Task: estimate the r2SCAN+rVV10 result for SiI4 adsorbed on the bare (110) facet of Mo (coverage 0.89 per nm², reacted: split into Si (on Mo) and 4 × I (on Mo), 4 I-Si bonds opened).
Answer: shortest bond from adsorbate Si to surface Mo 2.47 Å and shortest bond from adsorbate I to surface Mo 2.79 Å